| Crystal | Symmetry | Case | Functional | Volume [Å³/atom] |
|---|---|---|---|---|
| In₂PAs | P3m1 | - | PBE+D3(BJ) | 27 |
| KLiNb2O6 | C2 | +1.6% biaxial strain in the (001) plane | PBEsol | 14 |
| SrAl2TiO6 | Imm2 | - | MACE-MPA-0 (machine-learned potential) | 10 |
| Cd₅S₄Se | Cm | - | PET-OMAD-S (machine-learned potential) | 25 |